{"formula": "HfIrAuIn", "sg": "F-43m, cubic", "case": "in the HfIrCuIn lattice", "xc": "rSCAN", "theoretical band gap [eV]": 0.00}
{"formula": "C15 NdIr₂", "xc": "DFT-LDA", "theoretical band gap [eV]": 0.00}
{"formula": "MoN2", "sg": "P63/mmc", "case": "at 15 GPa", "xc": "r2SCAN meta-GGA", "theoretical band gap [eV]": 1.22}
{"formula": "chalcopyrite CuGaSe₂", "sg": "I-42d, tetragonal", "xc": "r2SCAN0", "theoretical band gap [eV]": 2.25, "measured": "band gap 1.68 eV (bulk)"}
{"formula": "BaZn₂GeSn", "sg": "I4mm, tetragonal", "xc": "HSE06 hybrid DFT", "theoretical band gap [eV]": 0.00}
{"formula": "Y₄ZnSi₃", "sg": "P4/mmm, tetragonal", "case": "in the Y₄ZnGa₃ lattice", "xc": "HSE06 hybrid DFT", "theoretical band gap [eV]": 0.00}
{"formula": "InAl₃N₄", "sg": "P3m1, trigonal", "case": "at 8 GPa", "xc": "r2SCAN meta-GGA", "theoretical band gap [eV]": 1.90}
{"formula": "Sc₂RuAgC", "sg": "P4/mmm, tetragonal", "xc": "HSE06 hybrid DFT", "theoretical band gap [eV]": 0.00}